DFT results

When tetragonal Sc6In2ON in #123 is calculated with DFT-PBEsol, the heat of formation is -1.42 eV per atom.